Computed values

Formula, Symmetry, System, Theory, Result, lab value
α-NaFeO2-type KBiS₂, -, -, DFT-PBE, lowest ω_opt(Γ) (< 0 if imaginary) 63.82 cm⁻¹; ⟨ε∞⟩ 7.496; directionally averaged long-wavelength refractive index 2.738, -
MgS, P63mc, -2% biaxial strain in the (0001) plane, DFT-PBEsol, lowest ω_opt(Γ) (< 0 if imaginary) 31.22 cm⁻¹; ⟨ε∞⟩ 4.158; directionally averaged long-wavelength refractive index 2.039; linear birefringence (e-ray index minus o-ray index) 0.013, "unstrained MgS (B1, Fm-3m): refractive index 2.271 (at 589 nm); unstrained MgS (rock-salt, Fm-3m): electronic permittivity 5.11"
In2Al3NSb4, R3m, -, PET-MAD-S 1.6 (machine-learned potential), lowest ω_opt(Γ) (< 0 if imaginary) -185.3 cm⁻¹, -
Ge3Si, R3m, -1% biaxial strain in the (10-10) plane, Tersoff (force field), lowest ω_opt(Γ) (< 0 if imaginary) 118.1 cm⁻¹, -
tetragonal ordered Sc₀.₅In₀.₅N, P4/mmm, sheared by +2.25% between the [100] and [001] axes, MACE-MPA-0 (machine-learned potential), lowest ω_opt(Γ) (< 0 if imaginary) 145.3 cm⁻¹, -
trigonal IrNi₃Cu₂Al₄, P3m1, -, PET-OMat-S (machine-learned potential), lowest ω_opt(Γ) (< 0 if imaginary) 72.97 cm⁻¹, -
chalcopyrite CuGaSe2, I-42d, "+1% uniaxial strain along [110], other dimensions held", MACE-MPA-0 (machine-learned potential), lowest ω_opt(Γ) (< 0 if imaginary) 64.66 cm⁻¹, -
antifluorite Li₂O, -, +2.4% isotropic strain within the (110) plane, PET-MAD-S 1.6 (machine-learned potential), lowest ω_opt(Γ) (< 0 if imaginary) 399.4 cm⁻¹, -
orthorhombic ordered Ge₀.₇₅Sn₀.₂₅, Cmmm, -, MACE-MPA-0 (machine-learned potential), lowest ω_opt(Γ) (< 0 if imaginary) 30.45 cm⁻¹, -
δ-WN, -, "ε = +3.6% along [11̄00], all other strain components zero", PET-MAD-S 1.6 (machine-learned potential), lowest ω_opt(Γ) (< 0 if imaginary) 357.0 cm⁻¹, -
tetragonal ordered Ge₀.₅Sn₀.₂₅Si₀.₂₅N, I4̄, -, PET-OMAD-S (machine-learned potential), lowest ω_opt(Γ) (< 0 if imaginary) -222.4 cm⁻¹, -
monoclinic ordered HfTa₁.₅Nb₀.₅C₃, Cm, -, MACE-MPA-0 (machine-learned potential), lowest ω_opt(Γ) (< 0 if imaginary) 91.05 cm⁻¹, -
NiSi2, Fm-3m, "+3.6% uniaxial strain along [001], other dimensions held", DFT-PBEsol, lowest ω_opt(Γ) (< 0 if imaginary) 286.2 cm⁻¹, -
wurtzite Si₀.₅Ge₀.₅, -, -, DFT-PBE, lowest ω_opt(Γ) (< 0 if imaginary) 72.33 cm⁻¹, -
Te-I, -, under uniaxial strain of +3.6% in the [0001] direction, DFT (LDA), lowest ω_opt(Γ) (< 0 if imaginary) 75.86 cm⁻¹, -
CuAu-type LiBi, -, -, DFT-PBE, lowest ω_opt(Γ) (< 0 if imaginary) 180.9 cm⁻¹, -